Within r2SCAN with HSE06 band edges, Si_Al in GaAl₇N₈ (Cm) (ordered alloy, Wyckoff position 4b coordinated by 4 N atoms at 1.89 Å on average, using elemental reservoirs) (remark: not checked against measurements) is found to have a ΔH_f (E_F = E_VBM + E_g/2) of 0.58 eV and a stable charge state q at midgap E_F of 1 e.
Within rev-vdW-DF2, cyclopentadiene adsorbed on Hf/N-terminated HfN(100) (remark: the program warned about an electronic state) is found to have a nearest surface Hf distance from adsorbate C of 2.40 Å, a nearest surface Hf distance from adsorbate H of 2.22 Å and a r_max(C–C), adsorbate-internal bonds of 1.57 Å.
the gas-phase DEA channel RuF₃(NH₂) + e⁻ → RuF₃ + NH₂⁻ was studied in CCSD(T)//ωB97X-D3(BJ) (remark: not checked against measurements; a ground state's spin is unsure), where its thermochemical threshold at 0 K equals 1.78 eV.
CoO_ads on cobalt (0001) was studied in detailed balance with unit sticking on RPBE//rev-vdW-DF2 (remark: the same calculation in rev-vdW-DF2 missed its lab check on binding energies), where its log10 k_des(200 °C) in s⁻¹ equals -19.9, its log10 k_des(300 °C) in s⁻¹ equals -13.5 and its log10 k_des(400 °C) in s⁻¹ equals -9.0.
Within RPBE//rev-vdW-DF2, an adlayer of atomic Cl on Ni/Si-terminated NiSi(111) (1.16 nm² cell) (remark: not checked against measurements) is found to have an E_f per adsorbate at 0.9 nm⁻² (average, referenced to Cl₂(g)) of -2.15 eV, an E_f per adsorbate at 3.5 nm⁻² (average, referenced to Cl₂(g)) of -1.98 eV, an E_f per adsorbate at 5.2 nm⁻² (average, referenced to Cl₂(g)) of -1.82 eV, an E_f per adsorbate at 6.9 nm⁻² (average, referenced to Cl₂(g)) of -1.64 eV, an E_f per adsorbate at 8.6 nm⁻² (average, referenced to Cl₂(g)) of -1.44 eV and an E_f per adsorbate at 10.4 nm⁻² (average, referenced to Cl₂(g)) of -1.25 eV.
Within r2SCAN with HSE06 band edges, Mn_Zr in t-ZrO₂ (remark: this method missed its lab check on levels) is found to have a zero-phonon line for hole capture in charge state -2 of 2.96 eV, a Franck–Condon relaxation energy on hole trapping by the -2 charge state of 1.27 eV, a mean phonon energy E_ph for capture of a hole by the -2 charge state of 44 meV, a Huang–Rhys factor S (lower bound, hole capture, q = -2) of 28.7, a classical nonradiative hole-trapping barrier (defect charge -2 before capture) of 0.57 eV and a full width at half maximum of the emission band at 300 K for hole capture at charge -2 of 0.67 eV.
Within ωB97M-V//r2SCAN+rVV10, the reaction [C4H10O3P]* + Mo(cht)(CO)3 → [C4H10O3P]Mo(cht)(CO)2* + CO (Mo(cht)(CO)3 = tricarbonyl(cycloheptatriene)molybdenum) at a full inhibitor layer of butylphosphonic acid (bound by BuPO3H2 + OH* → PC4H10O3* + H2O; 3.4 per nm²), less one molecule per cell, on non-crystalline SiO₂ with 4.1 surface OH groups per square nanometer (slab cell with a surface area of 1.45 nm²) (remark: not checked against measurements; one patch of a glass that a learned potential made; the separated products may be too high; the slab has a lower form) is found to have an energy of the separated products relative to the separated reactants of 0.11 eV.
Within harmonic transition-state theory on RPBE//rev-vdW-DF2, the reaction SiBr* → Br* + Si* on Si-terminated hexagonal MoSi2(10-11) (remark: the surface itself rearranges) is found to have a log10 of the backward rate constant in site⁻¹ s⁻¹ at 300 °C and unit coverages of 6.8.
The reaction Hf(NMe2)4 → Hf(NMe2)3* + NMe2* (Hf(NMe2)4 = tetrakis(dimethylamido)hafnium) at a full inhibitor layer of butanethiol (bound by BuSH → C4H9S* + ½ H2; 5.4 per nm²) on pristine Pt(111) (A = 1.67 nm², P = 10 Pa) was studied in transition-state theory on optB88-vdW//r2SCAN+rVV10 (remark: not checked against measurements; a surface atom is drawn up, over an unknown barrier; from a constrained structure, not a true saddle; the final products' energy is unknown; with estimated vibrations), where its log10(r_net / s⁻¹) per site at 150 °C, competing reactions neglected equals -39.4, its log10(r_net / s⁻¹) per site at 250 °C, competing reactions neglected equals -33.3 and its log10(r_net / s⁻¹) per site at 350 °C, competing reactions neglected equals -29.1.
gaseous SiMe(OH)2 (name: dihydroxo(methyl)silicon) was studied in r2SCAN-D4//ωB97X-D3(BJ) (remark: not checked against measurements), where its vertical ionization energy equals 7.70 eV, its AIE equals 6.44 eV, its vertical EA equals 0.28 eV, its adiabatic electron affinity equals 0.86 eV and its vertical electron detachment energy of the anion equals 1.42 eV.
perovskite PrAlO3 (stress-free, space group R-3c, pseudocubic axes a ≤ b ≤ c) was studied in PBEsol on r2SCAN+rVV10 geometries (remark: this method missed its lab check), where its optical relative permittivity parallel to a equals 4.68, its relative permittivity at optical frequencies for E ∥ b equals 4.69 and its ε_∞ (E ∥ c) equals 4.69.
An In atom (bonded to 5 O at 2.05 to 2.31 Å) in a-InGaZnO₄ (cooling rate 3 K/ps) (undefected host, quenched structure no. 1) was studied in LAK on r2SCAN geometries (remark: such values missed their lab check, which had only other elements; a learned potential made the glass; the sign means little, as η is near 1), where its ¹¹⁵In quadrupole coupling C_Q (eQV_zz/h) equals -274 MHz.
HfO₂ (polar orthorhombic, Pca2_1) co-doped with Al on 12.5% and Ge on 6.25% of cation sites, with charge-compensating vacancies on 3.12% of the O sublattice (σ = 0, Hf₂₆Al₄Ge₂O₆₂ SQS (one configuration), monodomain, direction 1 = longest axis, direction 3 = +P defined from the fluorite structure) was studied in r2SCAN+rVV10 (remark: not checked against measurements; the polar phase is strongly distorted), where its 33 component of the piezoelectric stress tensor e equals -1.12 C m⁻², its 31 component of the piezoelectric stress tensor e equals -1.18 C m⁻², its 32 component of the piezoelectric stress tensor e equals -1.10 C m⁻², its 15 component of the piezoelectric stress tensor e equals -0.52 C m⁻² and its 24 component of the piezoelectric stress tensor e equals 0.24 C m⁻².
a free-standing (011) film of 8 cation layers cut from polar orthorhombic (Pca21) Hf0.5Zr0.5O2 (polar axis c, Hf and Zr in alternate planes, 1×2 cell, with 1 × (O²⁻ added on the positive face and O²⁻ taken off on the negative face) per 75 Å² cell) was studied in PBEsol on r2SCAN+rVV10 geometries (remark: not checked against measurements), where its E_surf (mean of both faces) equals 1.54 J m-2, its E_rel (reference: bulk monoclinic P21/c) equals 506.2 meV per cation, its polymorph energy of the bulk from which the slab was cut, measured from the monoclinic (P21/c) bulk equals 55.2 meV per cation and its vacuum level step across the film (positive-polarization side minus negative-polarization side) equals -0.16 eV.
Within detailed balance with unit sticking on optB88-vdW//rev-vdW-DF2, CH₃F(ads) on IrAl(110) with Al/Ir termination (remark: the same calculation in rev-vdW-DF2 missed its lab check on binding energies) is found to have a log10 k_des(200 °C) in s⁻¹ of 11.7, a log10 k_des(300 °C) in s⁻¹ of 12.1 and a log10 k_des(400 °C) in s⁻¹ of 12.4.
Within LDA on r2SCAN+rVV10 geometries, the 180° domain wall on (010) in polar orthorhombic (Pca21) Hf0.500Zr0.500O2 (with the tetragonal pattern reversed and the polar layers in register, which is locally Pbca, one random arrangement of 168 sites) (remark: not checked against measurements) is found to have a domain wall energy of -32 mJ/m² and a mean barrier for the wall to move one step, held flat (with oxygen staying in its cation tetrahedron) of 553 mJ/m².